α-quartz SiO2 (P3221), S on O's site next to interstitial H, charge 0, spin 1/2, about C1 symmetry, nucleus: O with 2 Si at 1.61 Å, 2.55 Å from the atom with the most spin by DD-PBE0 on HSE06 geometries (remark: this charge is never the stable one) -> isotropic ¹⁷O hyperfine coupling a -17.0 MHz, axial ¹⁷O hyperfine coupling b (A∥ = a + 2b) -2.41 MHz, quadrupole coupling eQVzz/h of ¹⁷O -5.56 MHz, net spin on the atom (in its Voronoi cell) 0.015 electrons
baddeleyite (ZrO₂), N_O-Ga_Zr associate, charge +2, on the O site with 3 Zr at 2.05 to 2.16 Å, atom: Ga with 4 O at 1.89 to 1.99 Å and 1 N at 1.91 Å, part of the defect by DFT-r2SCAN -> Bader charge of Ga (ground state) 1.89 e
surface reaction Al(CH₃)₂(ads) + NiCl₂(ads) → Al(CH₃)₂Cl(ads) + NiCl(ads) on Al-terminated NiAl(100) by rev-vdW-DF2 (remark: close to its periodic image, so may depend on the cell's size; further bonds break past the saddle) -> Ni-Cl distance in the transition state (breaking bond) 3.26 Å, Al-Cl distance in the transition state (forming bond) 4.01 Å, magnitude of the transition state's imaginary frequency (rigid slab) 58 cm-1, zero-point correction to the forward barrier -0.01 eV
cyclo[C(CH₂O)CHCHCHCH]* + * → cyclo[C(CH₂)CHCHCHCH]* + O* over Pt(111) by RPBE//rev-vdW-DF2 (remark: not checked against measurements) -> reaction energy (each species adsorbed separately) -0.28 eV
bare Si₀.₂₅Ge₀.₇₅(001)-2×1, band of the Si-H stretch of SiH bonded to two Ge and Si (one mode per cell) at the reacting site after the step PH3(g) → PH2* + H* (at the two atoms of one dimer (bare Si and bare Si)), slab model with a cell area of 2.5 nm² by DFT-PBEsol (remark: not checked against measurements; the product may have lower forms; rough, from few k-points) -> infrared intensity (per cell, summed over both in-plane directions) 14 km/mol
MoSi₂(110) surface step SiFI₃(a) → SiFI₂(a) + I(a) (tetragonal phase, Mo/Si-terminated) by optB88-vdW//rev-vdW-DF2 (remark: the same calculation in rev-vdW-DF2 missed its lab check; it probably has a faster way to split) -> activation barrier from the adsorbed reactant 0.32 eV, energy of the transition state relative to the gas-phase reactant -2.82 eV
As₂Se₃ (C2/m), Sc_As center, Wyckoff 4i, first shell of 6 Se, mean neighbour distance 2.68 Å, at the chemical-potential limit most favourable to the defect (Sc: -4.64 eV, As: 0 eV, zero = pure element) by r2SCAN+rVV10 with HSE06 band edges (remark: not checked against measurements) -> formation energy with Fermi level at valence band top (charge +2) 0.52 eV, formation energy with Fermi level at valence band top (charge 0) 0.06 eV, formation energy with Fermi level in mid gap 0.06 eV
PtSSe (Se-Pt-S from the bottom) on SnS₂ bilayer with both layers on AbC sites, stacking order: bottom → top, anions: uppercase, in-plane lattices: strained to match by HSE06 on r2SCAN+rVV10 geometries (remark: not checked against measurements) -> valence band maximum relative to the vacuum above (at 0.41 of the way from Γ to K) -6.949 eV, share of the valence band maximum on layer 1 from the bottom 3 %, share of the valence band maximum on layer 2 from the bottom 97 %, conduction band minimum relative to the vacuum above (at M) -5.763 eV, share of the conduction band minimum on layer 1 from the bottom 96 %, share of the conduction band minimum on layer 2 from the bottom 4 %
amorphous indium gallium zinc oxide with an atomic ratio of In:Ga:Zn = 5:1:3, O atom (bonded to 2 In and 2 Zn; 3.56 Å from the defect) at an O vacancy (charge 0; the missing O was bonded to 3 In and 1 Zn; nearest metals Zn at 1.7 Å, In at 2.0 Å, In at 2.2 Å, In at 2.8 Å and Zn at 3.0 Å) by LAK on r2SCAN geometries (remark: such values missed their lab check; a learned potential made the glass; it may ionize in a larger cell) -> quadrupole coupling C_Q of ¹⁷O 2.28 MHz
theta-Al₂O₃, Hᵢ center, total magnetic moment 1 μB for q = 0 and 0 μB for q = -1 by HISS (remark: one charge is never the lowest (negative U); such values missed their lab check) -> emission width at 0 K (hole capture at charge -1) 0.94 eV
interstitial C near the interface of SiO2 on 4H-SiC(11-20), 0.7 Å into the amorphous SiO2 from interface 2, bonded to 1 C + 1 O at charge +2, bonded to 1 O + 2 Si at charge -2 by TASK (remark: one site in one model; shallow levels aren't counted; includes a wider rearrangement of the stack) -> stable charge with the Fermi level at the VBM of 4H-SiC 2 e, stable charge with the Fermi level at the CBM of 4H-SiC 0.00 e
amorphous InZnO_x (In/Zn = 1/2), O atom (neighbours Zn at 1.94 Å (which has 4 O), Zn at 1.95 Å (4 O), Zn at 1.96 Å (4 O), In at 2.12 Å (6 O)), pristine structure from quench run 1, 1 eV line broadening, absolute energy scale set by the measured peak of ZnO by r2SCAN with half a core hole (remark: such values missed their lab check; a learned potential made the glass) -> onset of the O K-edge absorption (where the cross-section reaches 0.25 Mb) 532.05 eV, centroid of the O K-edge absorption (over 528 to 548 eV) 539.29 eV, peak energy of the O K-edge absorption (1st of 4 peaks) 534.2 eV, peak energy of the O K-edge absorption (2nd of 4 peaks) 536.6 eV, peak energy of the O K-edge absorption (3rd of 4 peaks) 539.4 eV, peak energy of the O K-edge absorption (4th of 4 peaks) 545.4 eV
bare monoclinic HfO2(-111), Cl atom (in Cl3Ge; bonded to Ge) of reacted GeCl4 (split into Cl3Ge (on Hf and O) and Cl (on Hf)), coverage 0.76 per nm² by r2SCAN ΔSCF on r2SCAN+rVV10 geometries (remark: not checked against measurements; other products may be lower) -> core-level Cl 2p3/2 binding-energy shift (relative to Cl bonded to Ge in gaseous GeCl4) -0.88 eV, initial-state part of the Cl 2p3/2 shift (relative to Cl bonded to Ge in gaseous GeCl4) 0.21 eV, final-state (screening) part of the Cl 2p3/2 shift (relative to Cl bonded to Ge in gaseous GeCl4) -1.09 eV
inward diffusion of H at the Ru(10-11) surface, 1.5 H atoms/nm², from its most stable site on the surface to that up to 2.15 Å deep, no tunneling by BEEF-vdW + harmonic transition-state theory on rescaled rev-vdW-DF2 geometries and vibrations (remark: the same calculation in rev-vdW-DF2 missed its lab check) -> log10 of the rate constant in s⁻¹ (200 °C) -3.6, log10 of the rate constant in s⁻¹ (300 °C) -0.7, log10 of the rate constant in s⁻¹ (400 °C) 1.3
clean AlN(10-10) slab, Cl atom (bonded to Si; one of 2 alike) of intact adsorbed SiHCl3, surface concentration Γ = 1.08 nm⁻² by r2SCAN ΔSCF on r2SCAN+rVV10 geometries (remark: its lab check passed, but had no case like this; partly dissociated, with a bond stretched by over 18%; at best metastable, as a reacted form is lower) -> core-level Cl 2p3/2 binding energy (from the vacuum level of the adsorbate-free surface, calibrated to one measured line) 204.81 eV
adsorbate-free Pd(111), C atom (in C6H18N3Si; bonded to 3 H and N; 3.3 Å above the adsorbate-free surface's top heavy atom) of reacted SiH(NMe2)3 (split into C6H18N3Si (on Pd) and H (on Pd)), surface concentration Γ = 0.95 nm⁻² by r2SCAN ΔSCF on r2SCAN+rVV10 geometries (remark: not checked against measurements; other products may be lower) -> core-level C 1s binding-energy shift (relative to C bonded to 3 H and N in gaseous SiH(NMe2)3, after adding the adsorbate-free surface's work function) -0.61 eV, initial-state part of the C 1s shift (relative to C bonded to 3 H and N in gaseous SiH(NMe2)3, after adding the adsorbate-free surface's work function) 1.30 eV, final-state (screening) part of the C 1s shift (relative to C bonded to 3 H and N in gaseous SiH(NMe2)3, after adding the adsorbate-free surface's work function) -1.91 eV
GaAs(110), with one OH on each top Ga and one H on each top As, recoil ejection of H from the surface, kick along the outward normal to the H atom, which has 1 H-O bond to the surface and is outermost, 1.35 nm² cell at 0 K by PBEsol on r2SCAN geometries (remark: not checked against measurements) -> frozen-atom removal energy (to take neutral H far away with every atom frozen) 5.26 eV
an extra O atom in amorphous Ta50N32O18, in one cell, at the highest saddle of the easiest endless path, with nearby atoms Ta 1.93, Ta 1.97, Ta 2.30, Ta 2.41 Å away, without zero-point energy by DFT-r2SCAN (remark: not checked against measurements; the glass itself settled at a site, which makes this unsure; a most stable site has a host atom moved to another place, and a lower one may have been missed; the chain of hops may not join up in DFT; exchange with the host's own atoms wasn't searched, and may be easier; for H in metallic glasses such barriers are mostly above the measured ones; a learned potential made the glass) -> activation energy of diffusion 1.84 eV
Si₂N₂O (Cmc2₁), N_O-F_O associate, charge +1, spin 1/2, about Cs symmetry, nucleus: N with 3 Si at 1.68 to 1.74 Å, 2.64 Å from the atom with the most spin, mean of 2 alike by DD-PBE0 on HSE06 geometries -> isotropic ¹⁴N hyperfine coupling a 8.89 MHz, axial ¹⁴N hyperfine coupling b (A∥ = a + 2b) 2.43 MHz, quadrupole coupling eQVzz/h of ¹⁴N -1.89 MHz, net spin on the atom (in its Voronoi cell) 0.041 electrons
PH₃ adsorbed on Al/Cu-terminated θ-CuAl₂(101) by rev-vdW-DF2 -> zero-point energy change on adsorption 0.08 eV, net Bader charge on the adsorbate 0.07 e, work function change on adsorption (one adsorbate per 1.41 nm²) -0.42 eV, highest harmonic wavenumber of the adsorbate 2326 cm-1
Si3≡Si• dangling bond near the SiO₂/Si(001) interface, model 3, 0.8 Å into the Si from interface 2, total charge 0, reaction: Si• + HCl → Si-Cl + H by r2SCAN+rVV10 (remark: one path at one site in one model; the released atom ends up bonded, not free; may include a change elsewhere in the stack; not checked against measurements) -> reverse barrier 1.08 eV
4H-SiC, pair made of substitutional vanadium on the Si site and substitutional F on the C site, 4H polytype, charge -1, spin 3/2, on the hexagonal site of Si and the quasi-cubic site of C, about Cs symmetry, nucleus: F with 1 Si at 1.62 Å and 1 V at 1.97 Å, part of the defect, 1.97 Å from the atom with the most spin by PBEsol on HSE06 geometries (remark: in a test radical the isotropic part was over 25% off the all-electron value) -> isotropic ¹⁹F hyperfine coupling a 2.69 MHz, axial ¹⁹F hyperfine coupling b (A∥ = a + 2b) 22.5 MHz
β-Si₃N₄, Ag_Si center by DD-RSH-CAM (remark: less sure for a partly filled d or f shell) -> transition level above valence band (+1/0) 1.01 eV
Si0.5Ge0.5(100)-(2×1), with one H on each dimer atom, after adsorbing 13.1 O per nm², removal of one surface atom as GeH(g), 1.23 nm² cell by rev-vdW-DF2//r2SCAN+rVV10 (remark: not checked against measurements; a rebuilt layer, which a real surface needn't reach; an upper bound; one random arrangement of the alloy) -> removal energy (at the easiest site found, with any ligands taken from the surface) 2.93 eV
aqueous Si-Ge scission with HF₂⁻ as the etching species (SiH₂(GeH₃)-GeH₃ cluster for SiGe), no further explicit waters, etchant at 1 mol/L, associative path by ωB97M-V/SMD//B3LYP-D4 (remark: this method missed its lab check; with so few waters the separated reactants lie too high, so the etchant seems too reactive) -> electronic energy of the reactant complex relative to the separated reactants -5.8 kJ/mol, electronic energy of the first transition state relative to the separated reactants (Si-F forms) 27.2 kJ/mol, electronic energy of the first intermediate relative to the separated reactants (adduct) 17.2 kJ/mol, electronic energy of the second transition state relative to the separated reactants (Si-Ge breaks) 26.0 kJ/mol, electronic energy of the second intermediate relative to the separated reactants (with the bond broken and a new group on the center) 19.8 kJ/mol, electronic energy of the third transition state relative to the separated reactants (H transfer) 32.5 kJ/mol
AlI₃ adsorbed on an Al/Sc-terminated Al₃Sc(111) slab already carrying 2.5 Me-amd per nm², 2.03 nm² cell, Me-amd: N,N'-dimethylacetamidinate by r2SCAN+rVV10//rev-vdW-DF2 (remark: the same calculation in rev-vdW-DF2 missed its lab check on clean surfaces; an adsorbed state may be short-lived; it may split as it lands; the clean surface's cell may differ in width) -> change in adsorption energy from the clean surface (positive if weaker) 0.42 eV
monolayer Si₂STe in the SnS structure, Si and S on top, Si and Te at the bottom, single-domain polarization reversal in a frozen cell, reaction coordinate s = path length in all-atom coordinates by r2SCAN+rVV10 (remark: not checked against measurements; the gap closes away from the polar form, so it's sensitive to the k-mesh) -> energy relative to the start at s = 5.2 Å 0.0 meV per 4-atom cell
TiF₄* + H* → TiF₃* + HF* step on the (0001) surface of Ti₅Si₃ with mixed Si/Ti termination by r2SCAN+rVV10//rev-vdW-DF2 (remark: the same calculation in rev-vdW-DF2 missed its lab check; run without spin, with rev-vdW-DF2's change with spin added; the program warned about an electronic state) -> activation barrier from the separately adsorbed reactants 2.99 eV
reaction Ta(N(CH3)2)2* → Ta(N(CH3)2)* + N(CH3)2* on Al-terminated Al3Ta(110) precovered with 17.2 Al per nm², periodic surface cell of 1.4 square nanometres by harmonic transition-state theory on r2SCAN+rVV10//rev-vdW-DF2 (remark: the same calculation in rev-vdW-DF2 missed its lab check on clean surfaces' barriers; a lower path, on which other bonds change too, may exist) -> log10 of the forward rate constant in s⁻¹ (200 °C) 2.9, log10 of the forward rate constant in s⁻¹ (300 °C) 4.7, log10 of the forward rate constant in s⁻¹ (400 °C) 6.0
Zr/Au(111) (single adatom) by transition-state theory on r2SCAN+rVV10 (remark: this method missed its lab check on barriers; the adatom is metastable, as it's lower once it enters or rearranges the surface; only a scale, as the barrier is under 3 kT) -> rate per path of hopping in the easiest direction (25 °C) 3.2e+11 s⁻¹, rate per path of hopping in the easiest direction (100 °C) 5.3e+11 s⁻¹, rate per path of hopping in the easiest direction (250 °C) 9.5e+11 s⁻¹, rate per path of hopping in the easiest direction (400 °C) 1.3e+12 s⁻¹
(111) BAs surface (F-43m), 19.3 Å slab model cleaved between layers separated by 2.07 Å to expose boron and arsenic on opposite faces, atomic positions optimized in the 1×1 cell by DFT-r2SCAN (remark: may depend on the slab's thickness) -> work function (on the side cut with B outermost) 4.58 eV, work function (on the side cut with As outermost) 5.39 eV
InMe3 adsorbed on fluorinated hexagonal La2O3(0001), with 15.0 F per nm², 0.83 intact molecules per nm² by ωB97M-V//r2SCAN+rVV10 (remark: not checked against measurements; one of several forms of this termination; the surface is metastable, as it has a lower form) -> adsorption energy (negative if bound) -1.10 eV